Computed values

r²SCAN run on La on InAs(001) finished: interface energy E_int = -4.65 J m-2